r²SCAN, for the best-conducting or the mean polarisation run on trigonal YCa2N2 (P-3m1, trigonal), wavelength: 633, thickness: 10 finished: lowest plasmon energy (best-conducting or mean polarization) = 1.16 eV, threshold energy for interband transitions to give ε″ = 1 (most conductive or averaged polarisation) = 1.90 eV